Computed values

Q: What does TPSS give for a neutral Te interstitial in MoSTe [P-3m1] (36-atom cell, from the pure elements) (remark: doubtful: it includes the strain energy of another functional's geometry)?
A: The defect formation energy is 2.4 eV.

Task: estimate the GGA-PBEsol result for a neutral Zn vacancy (site 1 of 2) in BeZn₂S₃ [P3m1] (24-site supercell, all Δμ = 0 relative to the elemental phases).
Answer: defect formation energy 3.8 eV

Q: What does GGA-PBEsol give for the neutral Ti self-interstitial in BaTiSi₃O₉ [P6̄c2] (28-site supercell, all Δμ = 0 relative to the elemental phases)?
A: The defect formation energy is 3.9 eV.

Q: What does MACE-MPA-0 (machine-learned potential) give for a neutral Ge vacancy in stannite copper cadmium germanium selenide (32-site supercell, all Δμ = 0 relative to the elemental phases)?
A: The defect formation energy is 2.3 eV.

Task: estimate the r²SCAN result for a neutral Sb vacancy (next to 1 Al and 3 Ga) in Ga2Al3PSb4 [Cm] (30-atom cell, from the pure elements).
Answer: defect formation energy 3.4 eV

Q: What does PET-OMat-S (machine-learned potential) give for a neutral Se-on-Sb antisite (site 3 of 3) in BiSb3Se2Te4 [Cm] (30-atom cell, from the pure elements) (remark: doubtful: it includes the strain energy of another functional's geometry)?
A: The defect formation energy is 1.2 eV.

Q: What does WC give for the neutral N self-interstitial in HfTiN [Cmmm] (24-site supercell, all Δμ = 0 relative to the elemental phases) (remark: doubtful: it includes the strain energy of another functional's geometry)?
A: The defect formation energy is -3.7 eV.

Q: What does GGA-PBE give for a neutral Bi-on-Sb antisite in monoclinic bismuth antimonate (36-site supercell, all Δμ = 0 relative to the elemental phases)?
A: The defect formation energy is 2.3 eV.

Q: What does SevenNet-l3i5 (machine-learned potential) give for a neutral Hf-on-Zr antisite in HfZr₂CN₂ [P3̄m1] (24-site supercell, all Δμ = 0 relative to the elemental phases)?
A: The defect formation energy is -0.2 eV.

Task: estimate the GGA-PBE result for a neutral Se vacancy (4-fold site) in lacunar spinel GaTa₄Se₈ (26-site supercell, all Δμ = 0 relative to the elemental phases) (remark: doubtful: it includes the strain energy of another functional's geometry).
Answer: defect formation energy 2.5 eV

Q: What does GGA-PBE give for the neutral Rb self-interstitial in B1 rubidium bromide (Br-rich limit, 32-atom supercell) (remark: doubtful: it includes the strain energy of another functional's geometry)?
A: The defect formation energy is 7.0 eV.

Q: What does LDA give for a neutral Se-on-Te antisite in Mo₂S₂SeTe [P3m1] (24-site supercell, all Δμ = 0 relative to the elemental phases) (remark: doubtful: it includes the strain energy of another functional's geometry)?
A: The defect formation energy is -1.0 eV.

Q: What does SevenNet-l3i5 (machine-learned potential) give for the neutral S self-interstitial in BeCdZn₂S₄ [P3m1] (32-site supercell, all Δμ = 0 relative to the elemental phases)?
A: The defect formation energy is 1.1 eV.

Q: What does LAK give for a neutral Mg vacancy in Mg2Sc [P63/mmc] (24-atom cell, Mg-rich) (remark: doubtful: it includes the strain energy of another functional's geometry)?
A: The defect formation energy is 1.4 eV.

Q: What does PET-OMat-S+D3(BJ) (machine-learned potential) give for a neutral Mo-on-W antisite in WMoS3Te [P3m1] (24-atom cell, from the pure elements)?
A: The defect formation energy is -0.4 eV.

Q: What does GGA-PBEsol give for the neutral Li interstitial in CuAu-ordered GaAlN₂ (32-site supercell, all Δμ = 0 relative to the elemental phases)?
A: The defect formation energy is 2.1 eV.

Q: What does GGA-PBE give for the neutral Bi self-interstitial in half-Heusler lanthanum platinum bismuthide [F4̄3m] (24-site supercell, all Δμ = 0 relative to the elemental phases) (remark: doubtful)?
A: The defect formation energy is 2.8 eV.

Q: What does PET-OMat-S (machine-learned potential) give for a neutral H vacancy (site 2 of 2) in LiH₂N [C2] (32-site supercell, all Δμ = 0 relative to the elemental phases)?
A: The defect formation energy is 2.5 eV.

Q: What does GGA-PBE give for a neutral S-on-Se antisite in Pb₄S₂SeTe [P1̄] (32-site supercell, all Δμ = 0 relative to the elemental phases) (remark: doubtful: it includes the strain energy of another functional's geometry)?
A: The defect formation energy is 0.0 eV.

Task: estimate the PET-MAD-S 1.6 (machine-learned potential) result for a neutral N vacancy in WC-type niobium nitride (N-rich limit, 36-atom supercell).
Answer: defect formation energy 3.5 eV

Task: estimate the GGA-PBEsol result for a neutral Cd vacancy (site 1 of 2) in Cd₂Zn₂S₃Se [P3m1] (32-site supercell, all Δμ = 0 relative to the elemental phases) (remark: doubtful).
Answer: defect formation energy 3.7 eV

Task: estimate the GGA-PBE result for a neutral B vacancy (site 2 of 3) in hP12-tungsten diboride [P6₃/mmc] (B-rich limit, 48-atom supercell) (remark: doubtful: it includes the strain energy of another functional's geometry).
Answer: defect formation energy -0.6 eV

Task: estimate the rVV10 result for a neutral Ga vacancy (site 1 of 4) in Ga₄TeSe₃ [P3m1] (32-site supercell, all Δμ = 0 relative to the elemental phases).
Answer: defect formation energy 2.5 eV

Task: estimate the GGA-PBE result for a neutral W vacancy in CsNbWO₆ [Imma] (36-site supercell, all Δμ = 0 relative to the elemental phases) (remark: doubtful: it includes the strain energy of another functional's geometry).
Answer: defect formation energy 18.3 eV

Task: estimate the r²SCAN result for a neutral W vacancy in WO3 [P-421m] (32-atom cell, W-rich) (remark: doubtful: it includes the strain energy of another functional's geometry).
Answer: defect formation energy 13.4 eV

Q: What does GGA-PBEsol give for a neutral Te-on-S antisite in Ga2S2Te [I41md] (30-atom cell, from the pure elements)?
A: The defect formation energy is 0.9 eV.

Q: What does PET-OMAD-S (machine-learned potential) give for a neutral Te vacancy in PbMgSeTe [R3m] (28-site supercell, all Δμ = 0 relative to the elemental phases)?
A: The defect formation energy is 1.8 eV.

Q: What does TPSS give for a neutral Te vacancy (next to 3 Sb) in GST124 [R3m] (28-site supercell, all Δμ = 0 relative to the elemental phases) (remark: doubtful: it includes the strain energy of another functional's geometry)?
A: The defect formation energy is 1.3 eV.

Q: What does PET-OMat-S+D3(BJ) (machine-learned potential) give for a neutral K-on-Rb antisite (site 1 of 2) in Rb3K3Au2O2 [P-4m2] (30-atom cell, from the pure elements)?
A: The defect formation energy is -0.1 eV.

Task: estimate the r²SCAN result for a neutral S vacancy (next to 1 Cd, 1 Mg and 2 Zn) in MgCd2ZnS4 [Pm] (under -1.2% of biaxial strain in the (001) plane ({10-10} on the underlying hexagonal axes), 32-atom cell, from the pure elements) (remark: doubtful: it includes the strain energy of another functional's geometry).
Answer: defect formation energy 3.6 eV

Q: What does PET-OMat-S (machine-learned potential) give for a neutral C vacancy (site 2 of 6) in SnSi₅C₆ [P3m1] (48-site supercell, all Δμ = 0 relative to the elemental phases)?
A: The defect formation energy is 3.3 eV.

Q: What does MACE-MPA-0 (machine-learned potential) give for the neutral O self-interstitial in bromellite (beryllium oxide) (Be-rich limit, 36-atom supercell)?
A: The defect formation energy is 9.3 eV.